Computed values

C3Ge2Si3Sn2 [R3m], substitutional antimony on the tin site (3-fold site), 1 in 8
functional: DFT-PBE
electronic density of states near the Fermi level (within about 0.4 eV): 0.153 states/eV per atom

Sc2InAlN4 [R-3m], (11-20) surface, 4.7 Å film
functional: DFT-PBEsol
average nearest-neighbor distance ⟨d_NN⟩: 2.042 Å
extent of the slab's atomic coordinates along the surface normal: 3.457 Å
separation of the closest pair of atoms: 1.955 Å

(110) Al3Cu2In surface [Fmm2], 6.6 Å film
functional: PW91
remark: doubtful: it includes the strain energy of another functional's geometry
surface energy σ: 0.9 J/m2

CrO12TeW2 [Pm]
functional: PET-MAD-S 1.6 (machine-learned potential)
remark: doubtful: the cell and its end members may not have kept one structure
W3CrO12–Te3CrO12 mixing energy (Pmm2 endmembers as reference): -7.967 meV per atom

BiSbSTe2 [C2/m], sheet, 1 layer
functional: PBE+D3
cleavage energy E_cl: 0.3 J/m2

3R-molybdenum(IV) selenide
functional: PET-OMAD-S+D3(BJ) (machine-learned potential)
cell volume per atom: 19 A^3/atom

(100) o-hafnium dioxide surface [Pca2_1], 7.9 Å film
functional: DFT (LDA)
ionisation energy: 7.4 eV

In5PAs3Sb [R3m]
functional: PET-MAD-S 1.6 (machine-learned potential)
Hill-averaged shear modulus G_H: 24.22 GPa
VRH Young's modulus: 63.25 GPa
C11: 90.77 GPa
C12: 37.77 GPa
C13: 32.57 GPa
C33: 100.8 GPa

CuPt-ordered GaAlAs2 [R3m], (11-20) surface, 4.1 Å film
functional: HSEsol
computed electronic band gap: 2.4 eV

HfS4Zr [P2/m]
functional: DFT (LDA)
remark: doubtful: it includes the strain energy of another functional's geometry
formation enthalpy: -1.7 eV per atom

Be3S2Te2Zn [R3m]
functional: PET-OMat-S+D3(BJ) (machine-learned potential)
formation enthalpy: -0.6 eV per atom

reidite (ZrSiO4) [I41/a], (001) surface, 5.3 Å film
functional: HSE06@PBE
computed E_g^dir: 6.138 eV

BaCa2Sb2 [P-3m1], (11-20) surface, 5.1 Å film
functional: DFT-PBEsol
electron affinity (EA): 1.6 eV

HfSeTe [Cm], isolated sheet, 2 layers
functional: DFT (LDA)
remark: doubtful
electron work function: 5.1 eV

α-magnesium dichloride [R-3m], isolated sheet, 1 layer
functional: HSE06@PBE
computed E_g^dir: 7.449 eV
experiment: bulk MgCl2 (R-3m): band gap = 9.2 eV

boron nitride [P-6m2], isolated sheet, 1 layer
functional: DFT-HSE06
ionisation energy: 6.6 eV

MgSSeZn [R3m]
functional: WC
computed E_g^dir: 1.587 eV

(10-10) GaInS3 surface [R32], 5.6 Å film
functional: DFT-PBE
average nearest-neighbor distance ⟨d_NN⟩: 2.314 Å
extent of the slab's atomic coordinates along the surface normal: 6.602 Å
separation of the closest pair of atoms: 2.152 Å

(100) Cu2MgO3 surface [Pmmn], 8.1 Å film
functional: DFT-PBEsol
magnetic moment: 0.0 μ_B/atom

AgCu2Sn [Pmmn]
functional: DFT-PBEsol
formation enthalpy: 0.0 eV per atom

(001) Ge6Ti2W surface [C222], 6.7 Å film
functional: DFT-PBEsol
electron work function: 4.1 eV

WC-type NbN [P-6m2], (11-20) surface, 11.7 Å film
functional: MACE-MPA-0 (machine-learned potential)
surface energy σ: 2.4 J/m2

AlCu, (11-20)-cut slab, about 8 Å thick
functional: vdW-DF-cx
electronic density of states near the Fermi level (within about 0.2 eV): 0.366 states/eV per atom

InN3Y2 [Immm], neutral indium vacancy, 30-atom cell
functional: DFT (LDA)
remark: doubtful: the moment doesn't fit the electron count, so bands are partly filled on this k-mesh
computed largest E_g near the Fermi energy: 1.122 eV
computed energy of the lowest unoccupied state relative to the highest occupied state: 0.000 eV

Ge2WCrTe6 [R3], sheet, 2 layers
functional: vdW-DF-cx
computed electronic band gap: 0.0 eV

AlSe [C2/m], sheet, 1 layer
functional: r2SCAN+D4
cleavage energy E_cl: 0.2 J/m2

NbP2Ta [Imm2], neutral tantalum vacancy, 36-atom cell, from the pure elements
functional: SCAN
remark: doubtful: it includes the strain energy of another functional's geometry
formation enthalpy: 4.4 eV

potassium ozonide [I4/mcm]
functional: PBE+D4
remark: doubtful
electronic density of states near the Fermi level (within about 0.4 eV): 0.660 states/eV per atom

(101) As2CaCo2 surface [I4/mmm], 7.4 Å film
functional: DFT-PBEsol
electronic density of states near the Fermi level (within about 0.2 eV): 0.611 states/eV per atom
maximum spin magnetic moment on a single atom: 0.000 μB

C3HfTa2 [P-3m1]
functional: DFT-PBEsol
lattice parameter a: 3.172 Å
lattice parameter c: 15.60 Å

Ge3N8Si3 [C2], neutral nitrogen vacancy (site 4 of 4), 28-atom cell, from the pure elements
functional: DFT-PBE
formation enthalpy: 4.0 eV

(110) Al3CuNiPt surface [P4mm], 8.4 Å film
functional: DFT-r2SCAN
average nearest-neighbor distance ⟨d_NN⟩: 2.502 Å
extent of the slab's atomic coordinates along the surface normal: 6.562 Å
separation of the closest pair of atoms: 2.382 Å